Calculations on a single Ti adatom at a type-A step edge (square microfacet) of Pt(111) with r2SCAN+rVV10 (remark: this method missed its lab check on barriers; the slab's magnetism may be an artefact) yield an Ed on the upper terrace (hop mechanism) of 0.206 eV, an Ea for hopping along the step foot of 0.839 eV and an Ehrlich–Schwoebel barrier for exchange (step-descent saddle energy minus terrace saddle energy) of -0.034 eV.
With GGA-PBEsol, we obtain for the band of the O-H stretch of weakly hydrogen-bonded OH bonded to Hf and Si (one mode per cell) at the reacting site after the step O-Hf(OMe)3* + H2S → O-Hf(OMe)2(SH)* + MeOH (earlier: Hf(OMe)4 monomer binds at O-H and loses OMe as MeOH) on hydroxylated (101) face of α-cristobalite SiO2 with 4.9 OH nm⁻² present as single silanols (1.6 nm² supercell) (remark: not checked against measurements; the product may have lower forms; rough, from few k-points) a per-cell infrared absorption intensity summed over x and y in the surface plane of 390 km/mol.
Calculations on loss of NH2 from Mo(N(CH3)2)4(NH2)* to give Mo(N(CH3)2)4* + NH2* on Mo/N-terminated β-Mo2N(001) with rev-vdW-DF2 yield a Mo-N separation at the saddle point for the dissociating bond of 3.42 angstrom, a modulus of the imaginary harmonic frequency of the transition structure on a rigid slab of 75 cm-1, a q_ads(TS), net Bader charge of -1.19 e and a change in forward activation energy on including zero-point energy of -0.07 eV.
Calculations on a substitutional magnesium impurity at the silicon site adjacent to a substitutional scandium impurity at the silicon site in 4H-silicon carbide in No. 186 (4H polytype, charge 0, spin 3/2, on the hexagonal site of Si and the quasi-cubic site of Si, about Cs symmetry, nucleus: C with 2 Si at 1.82 Å, 1 Mg at 2.08 Å and 1 Sc at 2.10 Å, with the most spin) with DD-PBE0 on HSE06 geometries (remark: the ground state is unsure) yield a ¹³C Fermi contact term a of 12.4 MHz, a ¹³C anisotropic hyperfine parameter b (A∥ = a + 2b) of 16.9 MHz and a Voronoi spin population of the atom of 0.587 electrons.
With HSE06, we obtain for a substitutional aluminum impurity at the hafnium site adjacent to a substitutional niobium impurity at the hafnium site in m-hafnia (charge +1, spin 1/2, about C1 symmetry, nucleus: Nb with 7 O at 1.94 to 2.27 Å, part of the defect, 4.04 Å from the atom with the most spin) (remark: transition-metal guests' couplings missed their lab check; a lower, rearranged state exists) an isotropic HFCC of niobium-93 of 1.01 MHz and an anisotropic hyperfine constant b of ⁹³Nb (A∥ = a + 2b) of 0.36 MHz.
Calculations on the Ir(C2H4)2(acetylacetonato) complex on Ir(111) pre-dosed with 11.2 Al per nm² (1.61 nm² cell, acac: acetylacetonate) with r2SCAN+rVV10//rev-vdW-DF2 (remark: the same calculation in rev-vdW-DF2 missed its lab check on clean surfaces; the surface itself rearranges; an adsorbed state may be short-lived; the search may have missed a lower arrangement of the layer) yield an adsorption energy (negative values indicate binding) of -4.17 eV.
With ωB97M-V//ωB97X-D3(BJ), we obtain for the gas-phase dissociative ionization e⁻ + BMe2(dmp) → BMe2⁺ + dmp + 2 e⁻ (dmp: 3-dimethylaminopropyl) (remark: not checked against measurements) a thermochemical threshold at 0 K of 10.85 eV.
Calculations on a substitutional palladium impurity at the gallium site in gallium(III) phosphide (total magnetic moment 2 μB for q = +1 and 3 μB for q = 0) with HSE06 (remark: the spin is unsure; such values missed their lab check) yield an energy released on relaxing charge state +1 from the equilibrium geometry of charge state 0 to its own of 0.10 eV, a SHR in charge state +1, from the geometry of charge state 0 of 5.2, an accepting-mode phonon energy ħΩ for charge state +1, along the +1/0 configuration coordinate of 17 meV, an energy released on relaxing charge state 0 from the equilibrium geometry of charge state +1 to its own of 0.12 eV, a SHR in charge state 0, from the geometry of charge state +1 of 5.8 and an accepting-mode phonon energy ħΩ for charge state 0, along the +1/0 configuration coordinate of 19 meV.
With harmonic transition-state theory on r2SCAN+rVV10//rev-vdW-DF2, we obtain for decomposition of adsorbed Mo(C6H6)2 to adsorbed Mo(C6H6) and adsorbed C6H6 on Mo(110) with 4.6 preadsorbed O atoms per nm² (1.75 nm² surface supercell) (remark: the same calculation in rev-vdW-DF2 missed its lab check on clean surfaces' barriers; the path may rise further; only an estimate, as no saddle converged; may be too fast, as any rise to the separated fragments isn't counted) a log10 of the forward rate constant in s⁻¹ at 200 °C of 6.1, a log10 of the forward rate constant in s⁻¹ at 300 °C of 7.1 and a log10 of the forward rate constant in s⁻¹ at 400 °C of 7.9.
Calculations on the O atom (of those within 4 Å) whose 1s level changes most at an O vacancy (charge 0) in amorphous phase of In-Ga-Zn-O with 4:2:3 cation stoichiometry with LAK ΔSCF on r2SCAN geometries (remark: not checked against measurements; a learned potential made the glass; some sites may ionize in a larger cell; some sites include a lasting rearrangement of the glass) yield an average O 1s binding energy shift of 23 sites with respect to the O average in the defect-free film of -0.23 eV, an O 1s core-level binding energy shift relative to the O average in the defect-free film (minimum over 23 sites) of -0.96 eV, an O 1s binding energy minus its mean over O atoms in the defect-free film, highest of 23 sites of 0.36 eV, a site-to-site variation (1σ) in the O 1s core-level shift across 23 sites of 0.34 eV, a site-averaged O 1s CLS in 2 In + 1 Ga + 1 Zn coordination (3 sites, site BE minus mean O BE in the defect-free film) of -0.21 eV and an O 1s core-level shift (CLS) from the mean O 1s binding energy of the defect-free film, averaged over the 4 sites with 3 In and 1 Zn nearest neighbours of -0.15 eV.
With ωB97X-D3(BJ), we obtain for the pre-reaction complex of the gas-phase insertion Al(CH3)2Cl + GeH2 → Al(GeH2CH3)(CH3)Cl (singlet state) an Al-C bond length (bond that breaks during the reaction) of 1.95 angstrom, a Mayer bond order of the Al–C bond broken in the reaction of 1.09, a d(Al–Ge) for the bond formed by the reaction of 2.46 angstrom, a Mayer bond order for the aluminum–germanium bond established in the course of the reaction of 0.69, a d(Ge–C) for the bond formed by the reaction of 3.73 angstrom and a Mayer bond order for the germanium–carbon bond established in the course of the reaction of 0.00.
With r2SCAN ΔSCF on r2SCAN+rVV10 geometries, we obtain for an Al atom (in C4H10AlO; bonded to O and C, and to 2 O of the surface) of the adsorbed product of the step O-AlEt2* + H2O2 → O-AlEt(OEt)* + H2O (earlier: AlEt3 monomer binds at O-H and loses Et as C2H6) on hydroxylated α-Al2O3(0001), with 15.3 bridging OH per nm² (coverage 0.73 per nm²) (remark: its lab check passed, but had no case like this; its calibration, in a metal, may not carry over; the product may have lower forms) a binding energy Eb of the aluminum 2p3/2 level with respect to the vacuum level of the surface without adsorbates (calibrated to one measured line) of 77.40 eV.
With HSE06 ΔSCF on r2SCAN+rVV10 geometries, we obtain for a surface Y atom (bonded to 6 O, and to Cl of the adsorbate; 1.5 Å below the adsorbate-free surface's top heavy atom; one of 4 alike) beside reacted HfCl4 (split into Cl3Hf (on O and Y) and Cl (on Y)) on OH-terminated bixbyite Y2O3(111) with a bridging OH density of 3.1 nm⁻² (0.52 nm⁻² coverage) (remark: its lab check passed, but had no case like this; its calibration, in a metal, may not carry over; other products may be lower; less sure for a transition metal in a compound) a binding energy Eb of the yttrium 3d5/2 level with respect to the vacuum level of the surface without adsorbates (calibrated to one measured line) of 160.45 eV.
Calculations on O3 on sphalerite-type ZnS(110) with one H2S per top Zn, a third of which are split into SH and H (non-dissociative adsorption, θ = 0.82 nm⁻²) with r2SCAN+rVV10 (remark: at best metastable, as a reacted form is lower in r2SCAN+rVV10) yield a net charge of the adsorbed species by Bader partitioning of -0.30 e and a shift in the local vacuum level above the surface upon adsorption of 0.14 eV.
With HSE06, we obtain for monoclinic (P21/c) ZrO2 with N on 1.56% of the anion sites and H on 1.56% of the anion sites (stress-free, Zr32O62NH cell) a mean static dielectric constant at fixed strain of 19.2, a smallest eigenvalue of the static εr tensor at zero strain change of 16.4, an intermediate principal value of the clamped static dielectric tensor of 19.9 and a highest principal static k value at fixed strain of 21.2.
Calculations on an MFM capacitor at V = 0 (film: Pca21 Hf0.5Zr0.5O2 (001), both electrodes: W (110)) (8 cation planes thick, ordered alloy, bcc W strained to fit the film, abrupt single-domain model, polarization counted from cubic fluorite, with Mo in place of all the outermost cations and 1 O added for each outermost cation at its top interface) with spin-polarized r2SCAN+rVV10 on geometries relaxed without spin (remark: not checked against measurements; an energy is sensitive to spin) yield an up-polarity energy with respect to down polarity of -0.93 J/m².